First-principles data

formula, space group, system, method, "κL,a [W m-1 K-1]", b-axis lattice thermal conductivity [W m-1 K-1], κ_lat (c axis) [W m-1 K-1]
VLiPO4, Cmcm, T = 600 K, r²SCAN+U, 7.2, 6.4, 7.1
ZnCoPdO4, Imma, at 300 K, r²SCAN+U, 18, 27, 19